Relaxed structures from a DFT study of H at the Σ5 (210)[001] symmetric tilt grain boundary in fcc Ag

They can include metastable forms and reference structures, such as a clean host or a free molecule. Learned potentials proposed many of the starting structures, and made any amorphous part.

A slab (Ag116H), relaxed in r2SCAN with the first 14 atoms held:
117
Lattice="8.2101 0 0 0 9.1792 0 0 0 39.11" pbc="T T F"
Ag 3.078 1.824 18.269
Ag 1.123 6.32 18.259
Ag 5.03 6.319 18.262
Ag 7.179 1.344 18.791
Ag 3.076 8.377 19.001
Ag 0.474 3.728 19.126
Ag 5.678 3.731 19.127
Ag 0.474 8.318 19.984
Ag 5.678 8.321 19.983
Ag 3.076 3.787 20.109
Ag 7.179 5.934 20.319
Ag 5.03 1.729 20.848
Ag 3.078 6.414 20.842
Ag 1.123 1.731 20.851
Ag 3.087 0.966 6.458
Ag 7.181 0.962 6.456
Ag 5.135 5.551 6.475
Ag 5.133 2.802 7.218
Ag 1.028 2.747 7.263
Ag 3.097 7.375 7.261
Ag 7.172 7.375 7.254
Ag 5.134 0.023 8.114
Ag 3.029 4.603 8.063
Ag 7.238 4.604 8.071
Ag 1.03 9.16 8.096
Ag 1.026 6.431 8.99
Ag 3.086 1.886 9.084
Ag 7.179 1.884 9.079
Ag 5.137 6.459 9.08
Ag 1.028 3.715 9.958
Ag 5.132 3.709 9.976
Ag 3.065 8.295 9.986
Ag 7.2 8.298 9.979
Ag 1.029 0.943 10.906
Ag 5.129 0.936 10.902
Ag 3.071 5.529 10.868
Ag 7.192 5.528 10.885
Ag 3.075 2.771 11.819
Ag 7.19 2.768 11.805
Ag 1.02 7.361 11.808
Ag 5.139 7.362 11.804
Ag 7.184 0.026 12.75
Ag 1.032 4.604 12.717
Ag 5.125 4.608 12.719
Ag 3.079 0.026 12.756
Ag 3.078 6.449 13.623
Ag 1.026 1.854 13.688
Ag 5.131 1.856 13.678
Ag 7.184 6.441 13.676
Ag 7.183 3.674 14.522
Ag 3.079 3.664 14.579
Ag 1.015 8.28 14.573
Ag 5.141 8.28 14.564
Ag 3.078 0.943 15.523
Ag 7.181 0.953 15.544
Ag 1.069 5.52 15.452
Ag 5.086 5.523 15.456
Ag 3.076 7.338 16.379
Ag 0.966 2.753 16.483
Ag 5.188 2.752 16.484
Ag 7.181 7.417 16.483
Ag 7.181 4.739 17.117
Ag 0.996 0.01 17.321
Ag 5.153 0.007 17.316
Ag 3.076 4.508 17.345
Ag 0.995 4.6 21.79
Ag 5.154 4.595 21.792
Ag 3.076 9.098 21.765
Ag 7.18 0.15 21.993
Ag 7.181 2.828 22.629
Ag 0.964 7.342 22.627
Ag 5.186 7.342 22.627
Ag 3.076 2.75 22.731
Ag 3.076 5.532 23.588
Ag 7.181 5.543 23.567
Ag 1.069 0.931 23.652
Ag 5.085 0.934 23.653
Ag 1.016 3.691 24.538
Ag 5.14 3.691 24.546
Ag 3.078 8.253 24.534
Ag 7.182 8.262 24.588
Ag 7.182 1.852 25.434
Ag 1.026 6.447 25.43
Ag 5.129 6.442 25.429
Ag 3.079 1.859 25.486
Ag 1.031 0.021 26.384
Ag 5.125 0.016 26.39
Ag 3.074 4.613 26.357
Ag 7.186 4.614 26.362
Ag 1.018 2.77 27.303
Ag 5.138 2.766 27.303
Ag 3.089 7.359 27.291
Ag 7.171 7.356 27.306
Ag 3.069 0.934 28.246
Ag 7.192 0.934 28.231
Ag 1.027 5.527 28.21
Ag 5.128 5.517 28.202
Ag 3.069 3.694 29.125
Ag 7.192 3.697 29.131
Ag 1.025 8.287 29.096
Ag 5.131 8.318 29.164
Ag 5.135 1.859 30.042
Ag 3.088 6.477 30.015
Ag 7.174 6.473 30.02
Ag 1.023 1.894 30.113
Ag 1.029 4.607 31.033
Ag 5.132 4.632 30.983
Ag 2.986 0.039 31.082
Ag 7.276 0.039 31.079
H 1.027 0.001 31.691
Ag 3.117 2.823 31.858
Ag 7.148 2.822 31.866
Ag 1.027 7.321 31.89
Ag 5.132 7.414 31.88
Ag 5.132 0.968 32.645
Ag 3.105 5.581 32.658
Ag 7.16 5.578 32.661

A slab (Ag116H), relaxed in r2SCAN with the first 14 atoms held:
117
Lattice="8.2101 0 0 0 9.1792 0 0 0 39.11" pbc="T T F"
Ag 3.078 1.824 18.269
Ag 1.123 6.32 18.259
Ag 5.03 6.319 18.262
Ag 7.179 1.344 18.791
Ag 3.076 8.377 19.001
Ag 0.474 3.728 19.126
Ag 5.678 3.731 19.127
Ag 0.474 8.318 19.984
Ag 5.678 8.321 19.983
Ag 3.076 3.787 20.109
Ag 7.179 5.934 20.319
Ag 5.03 1.729 20.848
Ag 3.078 6.414 20.842
Ag 1.123 1.731 20.851
Ag 7.161 0.991 6.45
Ag 3.105 0.994 6.452
Ag 5.133 5.56 6.465
Ag 1.028 2.734 7.221
Ag 5.132 2.828 7.23
Ag 7.148 7.415 7.244
Ag 3.118 7.415 7.252
H 1.025 4.596 7.42
Ag 2.987 4.632 8.028
Ag 7.277 4.631 8.031
Ag 1.029 0.021 8.078
Ag 5.132 0.045 8.127
Ag 1.024 6.487 8.997
Ag 3.089 1.89 9.095
Ag 7.175 1.887 9.091
Ag 5.136 6.452 9.068
Ag 5.131 3.731 9.947
Ag 1.025 3.7 10.014
Ag 3.07 8.286 9.986
Ag 7.193 8.289 9.979
Ag 1.028 0.94 10.901
Ag 5.128 0.93 10.909
Ag 3.069 5.526 10.865
Ag 7.193 5.526 10.88
Ag 3.09 2.771 11.819
Ag 7.172 2.768 11.804
Ag 1.019 7.362 11.807
Ag 5.138 7.357 11.807
Ag 7.187 0.026 12.749
Ag 1.032 4.612 12.727
Ag 5.126 4.608 12.72
Ag 3.074 0.026 12.753
Ag 3.08 6.45 13.624
Ag 1.026 1.859 13.681
Ag 5.13 1.854 13.682
Ag 7.183 6.443 13.676
Ag 7.183 3.674 14.522
Ag 3.078 3.665 14.576
Ag 1.016 8.282 14.572
Ag 5.14 8.283 14.564
Ag 3.076 0.944 15.522
Ag 7.181 0.954 15.544
Ag 1.069 5.522 15.458
Ag 5.085 5.525 15.457
Ag 3.076 7.34 16.379
Ag 0.965 2.753 16.484
Ag 5.186 2.753 16.483
Ag 7.181 7.418 16.482
Ag 7.18 4.74 17.117
Ag 0.995 0.011 17.32
Ag 5.154 0.006 17.318
Ag 3.076 4.508 17.345
Ag 0.996 4.599 21.789
Ag 5.153 4.596 21.794
Ag 3.075 9.098 21.765
Ag 7.181 0.15 21.994
Ag 7.181 2.827 22.627
Ag 0.966 7.342 22.627
Ag 5.188 7.342 22.626
Ag 3.076 2.748 22.731
Ag 3.078 5.532 23.587
Ag 7.181 5.542 23.566
Ag 1.069 0.93 23.658
Ag 5.086 0.933 23.654
Ag 1.015 3.69 24.537
Ag 5.141 3.69 24.546
Ag 3.079 8.253 24.531
Ag 7.183 8.263 24.588
Ag 7.184 1.851 25.434
Ag 1.026 6.443 25.422
Ag 5.131 6.445 25.431
Ag 3.079 1.859 25.487
Ag 1.032 0.014 26.393
Ag 5.125 0.018 26.39
Ag 3.079 4.614 26.354
Ag 7.184 4.615 26.36
Ag 1.02 2.77 27.302
Ag 5.139 2.772 27.305
Ag 3.076 7.36 27.291
Ag 7.19 7.357 27.305
Ag 3.071 0.938 28.242
Ag 7.192 0.938 28.225
Ag 1.029 5.532 28.203
Ag 5.129 5.525 28.208
Ag 3.065 3.705 29.124
Ag 7.2 3.708 29.13
Ag 5.132 8.298 29.134
Ag 1.028 8.304 29.152
Ag 5.138 1.869 30.029
Ag 3.086 6.474 30.026
Ag 7.179 6.473 30.03
Ag 1.026 1.84 30.119
Ag 3.029 0.013 31.046
Ag 7.238 0.014 31.038
Ag 1.03 4.57 31.013
Ag 5.134 4.612 30.995
Ag 3.097 2.785 31.848
Ag 1.029 7.336 31.847
Ag 7.172 2.785 31.855
Ag 5.133 7.391 31.891
Ag 5.135 0.96 32.634
Ag 3.087 5.555 32.652
Ag 7.182 5.551 32.654
